{"compound": "AgYS2", "space_group": "Pnma", "method": "HSE06", "calculated width of the largest electronic gap close to E_F [eV]": 3.329, "calculated gap between the highest occupied and lowest unoccupied levels [eV]": 3.329}
{"compound": "PtSSe", "space_group": "R-3m", "system": "vanadium on the Pt site, 1/8 substitution", "method": "SOGGA11", "remark": "doubtful: it includes the strain energy of another functional's geometry", "substitution energy [eV]": -0.9}
{"compound": "SnTiS4", "space_group": "P21/c", "system": "(010) slab, 9.2-Å-thick slab", "method": "PBEsol", "electron affinity [eV]": 5.0}
{"compound": "Co2AsTe2", "space_group": "P63/mmc", "system": "sheet, 4 layers", "method": "HSE06+D3(BJ)", "density of electronic states g(E) within roughly 0.2 eV on either side of the Fermi level [states/eV per atom]": 0.195}